First-principles data

Lu–Bi pair (neutral atoms, isolated), lowest-lying state found, central collision (b = 0), energy in the centre-of-mass frame by scalar-relativistic CCSD(T) (remark: not checked against measurements; lacks spin-orbit coupling, which matters here) => minimum approach distance at an energy of 1 eV 2.153 Å, minimum approach distance at an energy of 3 eV 2.050 Å, minimum approach distance at an energy of 10 eV 1.846 Å, minimum approach distance at an energy of 30 eV 1.593 Å, minimum approach distance at an energy of 100 eV 1.295 Å
B–Cr pair (neutral atoms, isolated), lowest-lying state found, central collision (b = 0), energy in the centre-of-mass frame by scalar-relativistic CCSD(T) (remark: not checked against measurements) => minimum approach distance at an energy of 1 eV 1.443 Å, minimum approach distance at an energy of 3 eV 1.312 Å, minimum approach distance at an energy of 10 eV 1.106 Å, minimum approach distance at an energy of 30 eV 0.903 Å, minimum approach distance at an energy of 100 eV 0.689 Å, minimum approach distance at an energy of 300 eV 0.4981 Å
Y–Ru pair (neutral atoms, isolated), lowest-lying state found, central collision (b = 0), energy in the centre-of-mass frame by scalar-relativistic CCSD(T) (remark: not checked against measurements; less sure, as one determinant describes the pair poorly) => minimum approach distance at an energy of 1 eV 1.658 Å, minimum approach distance at an energy of 3 eV 1.610 Å
Hf–Re pair (neutral atoms, isolated), lowest-lying state found, central collision (b = 0), energy in the centre-of-mass frame by scalar-relativistic PBE0 (remark: not checked against measurements; lacks spin-orbit coupling, which matters here) => minimum approach distance at an energy of 1 eV 1.767 Å, minimum approach distance at an energy of 3 eV 1.701 Å, minimum approach distance at an energy of 10 eV 1.569 Å, minimum approach distance at an energy of 30 eV 1.402 Å, minimum approach distance at an energy of 100 eV 1.183 Å
Na–S pair (neutral atoms, isolated), lowest-lying state found, central collision (b = 0), energy in the centre-of-mass frame by scalar-relativistic ωB97M-V (remark: not checked against measurements) => minimum approach distance at an energy of 1 eV 1.733 Å, minimum approach distance at an energy of 3 eV 1.616 Å, minimum approach distance at an energy of 10 eV 1.381 Å, minimum approach distance at an energy of 30 eV 1.084 Å, minimum approach distance at an energy of 100 eV 0.798 Å, minimum approach distance at an energy of 300 eV 0.590 Å
an isolated pair of neutral Ne and Zn atoms, lowest electronic state found, head-on collision, by centre-of-mass energy by scalar-relativistic PBE0 (remark: not checked against measurements) => minimum approach distance at an energy of 1000 eV 0.4179 Å, minimum approach distance at an energy of 3000 eV 0.2741 Å
N–Mo pair (neutral atoms, isolated), lowest-lying state found, central collision (b = 0), energy in the centre-of-mass frame by scalar-relativistic CCSD(T) (remark: not checked against measurements) => minimum approach distance at an energy of 1000 eV 0.4196 Å
Pd–Ta pair (neutral atoms, isolated), lowest-lying state found, central collision (b = 0), energy in the centre-of-mass frame by scalar-relativistic LDA (remark: not checked against measurements; lacks spin-orbit coupling, which matters here) => minimum approach distance at an energy of 1 eV 1.727 Å, minimum approach distance at an energy of 3 eV 1.676 Å, minimum approach distance at an energy of 10 eV 1.557 Å, minimum approach distance at an energy of 30 eV 1.390 Å, minimum approach distance at an energy of 100 eV 1.164 Å
K–Rh pair (neutral atoms, isolated), lowest-lying state found, central collision (b = 0), energy in the centre-of-mass frame by scalar-relativistic MP2 (remark: not checked against measurements; far from CCSD(T), as second order isn't enough) => minimum approach distance at an energy of 1 eV 1.720 Å, minimum approach distance at an energy of 3 eV 1.635 Å, minimum approach distance at an energy of 10 eV 1.474 Å
N–Sr pair (neutral atoms, isolated), lowest-lying state found, central collision (b = 0), energy in the centre-of-mass frame by scalar-relativistic Hartree-Fock (remark: not checked against measurements) => minimum approach distance at an energy of 1 eV 1.912 Å, minimum approach distance at an energy of 3 eV 1.702 Å, minimum approach distance at an energy of 10 eV 1.350 Å, minimum approach distance at an energy of 30 eV 1.087 Å, minimum approach distance at an energy of 100 eV 0.843 Å, minimum approach distance at an energy of 300 eV 0.627 Å
S–Fe pair (neutral atoms, isolated), lowest-lying state found, central collision (b = 0), energy in the centre-of-mass frame by scalar-relativistic PBE0 (remark: not checked against measurements) => minimum approach distance at an energy of 1000 eV 0.4675 Å, minimum approach distance at an energy of 3000 eV 0.3116 Å
an isolated pair of neutral C and K atoms, lowest electronic state found, head-on collision, by centre-of-mass energy by scalar-relativistic CCSD(T) (remark: not checked against measurements) => minimum approach distance at an energy of 1000 eV 0.3176 Å, minimum approach distance at an energy of 3000 eV 0.1884 Å
Hg–Bi pair (neutral atoms, isolated), lowest-lying state found, central collision (b = 0), energy in the centre-of-mass frame by scalar-relativistic r2SCAN (remark: not checked against measurements; lacks spin-orbit coupling, which matters here) => minimum approach distance at an energy of 1 eV 2.419 Å, minimum approach distance at an energy of 3 eV 2.164 Å, minimum approach distance at an energy of 10 eV 1.884 Å, minimum approach distance at an energy of 30 eV 1.624 Å, minimum approach distance at an energy of 100 eV 1.339 Å
O–Sn pair (neutral atoms, isolated), lowest-lying state found, central collision (b = 0), energy in the centre-of-mass frame by scalar-relativistic r2SCAN (remark: not checked against measurements) => minimum approach distance at an energy of 1 eV 1.422 Å, minimum approach distance at an energy of 3 eV 1.384 Å, minimum approach distance at an energy of 10 eV 1.289 Å, minimum approach distance at an energy of 30 eV 1.140 Å, minimum approach distance at an energy of 100 eV 0.904 Å, minimum approach distance at an energy of 300 eV 0.678 Å
H–Ir pair (neutral atoms, isolated), lowest-lying state found, central collision (b = 0), energy in the centre-of-mass frame by scalar-relativistic PBE0 (remark: not checked against measurements; lacks spin-orbit coupling, which matters here) => minimum approach distance at an energy of 1 eV 1.105 Å, minimum approach distance at an energy of 3 eV 1.045 Å, minimum approach distance at an energy of 10 eV 0.915 Å, minimum approach distance at an energy of 30 eV 0.746 Å, minimum approach distance at an energy of 100 eV 0.544 Å
S–Mo pair (neutral atoms, isolated), lowest-lying state found, central collision (b = 0), energy in the centre-of-mass frame by scalar-relativistic r2SCAN (remark: not checked against measurements) => minimum approach distance at an energy of 1000 eV 0.538 Å, minimum approach distance at an energy of 3000 eV 0.3668 Å
homonuclear pair of neutral gallium atoms in isolation, lowest-lying state found, central collision (b = 0), energy in the centre-of-mass frame by scalar-relativistic Hartree-Fock (remark: not checked against measurements) => minimum approach distance at an energy of 1000 eV 0.569 Å, minimum approach distance at an energy of 3000 eV 0.3962 Å
Y–Hf pair (neutral atoms, isolated), lowest-lying state found, central collision (b = 0), energy in the centre-of-mass frame by scalar-relativistic LDA (remark: not checked against measurements; lacks spin-orbit coupling, which matters here) => minimum approach distance at an energy of 1 eV 1.889 Å, minimum approach distance at an energy of 3 eV 1.807 Å, minimum approach distance at an energy of 10 eV 1.644 Å, minimum approach distance at an energy of 30 eV 1.434 Å, minimum approach distance at an energy of 100 eV 1.168 Å
Ne–K pair (neutral atoms, isolated), lowest-lying state found, central collision (b = 0), energy in the centre-of-mass frame by scalar-relativistic Hartree-Fock (remark: not checked against measurements) => minimum approach distance at an energy of 1000 eV 0.3849 Å, minimum approach distance at an energy of 3000 eV 0.2342 Å
Ne–Ba pair (neutral atoms, isolated), lowest-lying state found, central collision (b = 0), energy in the centre-of-mass frame by scalar-relativistic MP2 (remark: not checked against measurements; the basis may hold a barely bound electron too tightly) => minimum approach distance at an energy of 3000 eV 0.3401 Å
Re–Pb pair (neutral atoms, isolated), lowest-lying state found, central collision (b = 0), energy in the centre-of-mass frame by scalar-relativistic CCSD(T) (remark: not checked against measurements; lacks spin-orbit coupling, which matters here; less sure, as one determinant describes the pair poorly) => minimum approach distance at an energy of 30 eV 1.596 Å
Nb–Cd pair (neutral atoms, isolated), lowest-lying state found, central collision (b = 0), energy in the centre-of-mass frame by scalar-relativistic CCSD(T) (remark: not checked against measurements) => minimum approach distance at an energy of 3000 eV 0.4914 Å
Al–Sb pair (neutral atoms, isolated), lowest-lying state found, central collision (b = 0), energy in the centre-of-mass frame by scalar-relativistic PBE0 (remark: not checked against measurements; the basis may hold a barely bound electron too tightly) => minimum approach distance at an energy of 3000 eV 0.3646 Å
an isolated pair of neutral C and Kr atoms, lowest electronic state found, head-on collision, by centre-of-mass energy by scalar-relativistic Hartree-Fock (remark: not checked against measurements) => minimum approach distance at an energy of 1000 eV 0.3867 Å, minimum approach distance at an energy of 3000 eV 0.238 Å
K–Mo pair (neutral atoms, isolated), lowest-lying state found, central collision (b = 0), energy in the centre-of-mass frame by scalar-relativistic ωB97M-V (remark: not checked against measurements) => minimum approach distance at an energy of 1 eV 2.258 Å, minimum approach distance at an energy of 3 eV 1.989 Å, minimum approach distance at an energy of 10 eV 1.643 Å, minimum approach distance at an energy of 30 eV 1.358 Å, minimum approach distance at an energy of 100 eV 1.053 Å, minimum approach distance at an energy of 300 eV 0.810 Å
Sn–W pair (neutral atoms, isolated), lowest-lying state found, central collision (b = 0), energy in the centre-of-mass frame by scalar-relativistic CCSD(T) (remark: not checked against measurements; lacks spin-orbit coupling, which matters here) => minimum approach distance at an energy of 1 eV 2.049 Å, minimum approach distance at an energy of 3 eV 1.955 Å, minimum approach distance at an energy of 10 eV 1.763 Å, minimum approach distance at an energy of 30 eV 1.530 Å, minimum approach distance at an energy of 100 eV 1.245 Å
Ge–Mo pair (neutral atoms, isolated), lowest-lying state found, central collision (b = 0), energy in the centre-of-mass frame by scalar-relativistic r2SCAN (remark: not checked against measurements) => minimum approach distance at an energy of 1000 eV 0.617 Å, minimum approach distance at an energy of 3000 eV 0.4417 Å
In–Sb pair (neutral atoms, isolated), lowest-lying state found, central collision (b = 0), energy in the centre-of-mass frame by scalar-relativistic r2SCAN (remark: not checked against measurements) => minimum approach distance at an energy of 1000 eV 0.728 Å, minimum approach distance at an energy of 3000 eV 0.526 Å
an isolated pair of neutral Rb and Sb atoms, lowest electronic state found, head-on collision, by centre-of-mass energy by scalar-relativistic MP2 (remark: not checked against measurements) => minimum approach distance at an energy of 1 eV 2.515 Å, minimum approach distance at an energy of 3 eV 2.230 Å, minimum approach distance at an energy of 10 eV 1.865 Å, minimum approach distance at an energy of 30 eV 1.555 Å, minimum approach distance at an energy of 100 eV 1.223 Å, minimum approach distance at an energy of 300 eV 0.943 Å
an isolated pair of neutral Be and Pt atoms, lowest electronic state found, head-on collision, by centre-of-mass energy by scalar-relativistic PBE0 (remark: not checked against measurements; lacks spin-orbit coupling, which matters here) => minimum approach distance at an energy of 1 eV 1.414 Å, minimum approach distance at an energy of 3 eV 1.351 Å, minimum approach distance at an energy of 10 eV 1.214 Å, minimum approach distance at an energy of 30 eV 1.032 Å, minimum approach distance at an energy of 100 eV 0.799 Å
an isolated pair of neutral Mn and Kr atoms, lowest electronic state found, head-on collision, by centre-of-mass energy by scalar-relativistic r2SCAN (remark: not checked against measurements) => minimum approach distance at an energy of 1 eV 2.345 Å, minimum approach distance at an energy of 3 eV 1.969 Å, minimum approach distance at an energy of 10 eV 1.634 Å, minimum approach distance at an energy of 30 eV 1.334 Å, minimum approach distance at an energy of 100 eV 1.040 Å, minimum approach distance at an energy of 300 eV 0.804 Å
Se–Au pair (neutral atoms, isolated), lowest-lying state found, central collision (b = 0), energy in the centre-of-mass frame by scalar-relativistic r2SCAN (remark: not checked against measurements) => minimum approach distance at an energy of 1000 eV 0.691 Å, minimum approach distance at an energy of 3000 eV 0.509 Å